{"formula": "C2H4* → CH2CH* + H* on the Si-terminated tetragonal WSi2(112) surface", "xc": "harmonic transition-state theory on rev-vdW-DF2", "remark": "this method missed its lab check on barriers", "log10 of the forward rate constant in s⁻¹ at 200 °C": 1.8, "log10 of the forward rate constant in s⁻¹ at 300 °C": 3.7, "log10 of the forward rate constant in s⁻¹ at 400 °C": 5.1, "log10 of the site-normalized backward rate constant in s⁻¹ at unit coverages, 300 °C": 4.0, "log10 of the reactive sticking coefficient at 300 °C": -1.7}
{"formula": "one fluorine atom incorporated on the nickel sublattice of NiAl at 0.2 Å below the Al/Ni-terminated (110) face", "case": "F does not stay on-site when relaxed", "xc": "r2SCAN+rVV10 on rescaled rev-vdW-DF2 geometries", "remark": "the same calculation in rev-vdW-DF2 missed its lab check on pure metals", "substitutional defect formation energy E_f (F source: gaseous HF − ½ H2, Ni sink: ferromagnetic solid Ni) [eV]": -0.61, "E_segr from a like site at 4.2 Å depth to this site (negative if exothermic) [eV]": -2.45}
{"formula": "perovskite SrTiO3 with 4 Ba for Sr in 8 formula units", "case": "one quasi-random cell, stress-free, space group Cc, pseudocubic axes a ≤ b ≤ c", "xc": "PBEsol on r2SCAN+rVV10 geometries", "remark": "not checked against measurements", "average Born effective charge of Ti along the a axis [e]": 6.74, "bb component of the Born effective charge tensor averaged over Ti sites [e]": 6.74, "average Born effective charge of Ti along the c axis [e]": 6.61, "average Born effective charge of O along the a axis [e]": -3.14, "bb component of the Born effective charge tensor averaged over O sites [e]": -3.14, "average Born effective charge of O along the c axis [e]": -3.10}
{"formula": "fcc gold", "xc": "DFT (r2SCAN)", "remark": "not checked against measurements", "open-sheet share of the Fermi surface area [%]": 100}
{"formula": "amorphous In-Ga-Zn oxide (In:Ga:Zn = 4:2:3)", "case": "O atom (bonded to 2 In, 1 Ga and 1 Zn; 3.27 Å from the defect) at interstitial H (charge +1; as a hydroxyl; nearest metals Zn at 2.3 Å, Zn at 2.6 Å, Zn at 2.7 Å, In at 2.8 Å and In at 2.8 Å)", "xc": "HSE06 on r2SCAN geometries", "remark": "such values missed their lab check; a learned potential made the glass", "C_Q(¹⁷O) [MHz]": 2.78}
{"formula": "3C-carborundum", "case": "interstitial oxygen atom, neutral charge state", "xc": "HSE06 (partly with r2SCAN force constants) + T-matrix and Boltzmann transport", "remark": "the same calculation in r2SCAN missed its lab check; from a small supercell, whose images affect the defect strongly; rough, as an atom is too loosely held to be harmonic", "lattice thermal conductivity κL (300 K, 1e17 defects/cm³) [W/m-K]": 540, "lattice thermal conductivity at 300 K for a defect concentration of 1 × 10¹⁸ cm⁻³ [W/m-K]": 532, "κph (T = 300 K, n_def = 1 × 10¹⁹ cm⁻³) [W/m-K]": 466, "lattice heat conductivity for 1 × 10²⁰ defects per cubic centimetre at 300 K [W/m-K]": 267, "300 K lattice thermal conductivity at a defect density of 1E21 cm-3 [W/m-K]": 86.3}
{"formula": "amorphous MoO3 with an OH density of 4.1 nm⁻², as a model of native Mo oxide", "case": "reaction MoO2Br2 → MoO2Br* + Br*, 1.46 nm² of surface per supercell", "xc": "HSE06-D3(BJ)//r2SCAN+rVV10", "remark": "r2SCAN+rVV10 missed its lab check on barriers; from a constrained structure, not a true saddle; one patch of a glass that a learned potential made", "transition-state energy relative to the adsorbed state [eV]": 0.53, "transition-state energy relative to the separated reactants [eV]": -0.31}
{"formula": "low-density amorphous InGaZnO4 (4.75 g/cm³)", "case": "In atom (with a share of the trapped electrons; neighbours O at 2.08, 2.11, 2.14 and 2.15 Å; nearest metal In at 2.96 Å; 1.88 Å from the defect) at an O vacancy (charge 0; the missing O was bonded to 3 In; nearest metals In at 1.7 Å, In at 1.9 Å, In at 2.0 Å, Zn at 3.1 Å and Zn at 3.4 Å)", "xc": "LAK ΔSCF on r2SCAN geometries", "remark": "not checked against measurements; a learned potential made the glass", "In 3d binding energy relative to the average for indium in the defect-free film [eV]": -0.50}